Computed values

HSE06 run on InGaZnO4 [P2/m, #10], Mg replacing Zn complexed with Zn on the Ga site, with its cations ordered, net spin 1 μB at charge 0 and 0 μB at charge -1 (remark: such values missed their lab check) finished: effective harmonic phonon energy of the q = 0 potential energy curve in the 0/-1 configuration coordinate diagram = 27 meV, ΔE_rel at q = -1, initial geometry q = 0 = 1.08 eV, dimensionless Huang–Rhys coupling constant S for the defect relaxing in charge state -1 from its charge 0 geometry = 29, effective harmonic phonon energy of the q = -1 potential energy curve in the 0/-1 configuration coordinate diagram = 33 meV, photoluminescence linewidth at 0 K for recombination of a conduction-band electron with the defect in charge state 0 = 0.51 eV
HSE06 run on monoclinic ZrO2 [P21/c, #14], Ga replacing Zr, net spin 1 μB at charge 0 and 0 μB at charge -1 (remark: the same atoms are lower as another defect; such values missed their lab check) finished: effective harmonic phonon energy of the q = 0 potential energy curve in the 0/-1 configuration coordinate diagram = 30 meV, ΔE_rel at q = -1, initial geometry q = 0 = 1.41 eV, dimensionless Huang–Rhys coupling constant S for the defect relaxing in charge state -1 from its charge 0 geometry = 38, effective harmonic phonon energy of the q = -1 potential energy curve in the 0/-1 configuration coordinate diagram = 33 meV, photoluminescence linewidth at 0 K for recombination of a conduction-band electron with the defect in charge state 0 = 0.56 eV
DD-r2SCAN run on monoclinic HfO2 [P21/c, #14], Ba replacing Hf complexed with interstitial H, net spin 0 μB at charge +1 and 1 μB at charge 0 (remark: one charge is never the lowest (negative U); such values missed their lab check) finished: effective harmonic phonon energy of the q = +1 potential energy curve in the +1/0 configuration coordinate diagram = 47 meV, ΔE_rel at q = 0, initial geometry q = +1 = 4.15 eV, dimensionless Huang–Rhys coupling constant S for the defect relaxing in charge state 0 from its charge +1 geometry = 130, effective harmonic phonon energy of the q = 0 potential energy curve in the +1/0 configuration coordinate diagram = 31 meV
r2SCAN run on MgO [Fm-3m], N on O's site, net spin 0 μB at charge +3 and 1 μB at charge +2 (remark: it has rearranged away from the named sites; the spin is unsure; one charge is never the lowest (negative U); one vibration describes it poorly; one charge would lose its carrier to a band; such values missed their lab check) finished: effective harmonic phonon energy of the q = +3 potential energy curve in the +3/+2 configuration coordinate diagram = 64 meV, dimensionless Huang–Rhys coupling constant S for the defect relaxing in charge state +2 from its charge +3 geometry = 100, effective harmonic phonon energy of the q = +2 potential energy curve in the +3/+2 configuration coordinate diagram = 41 meV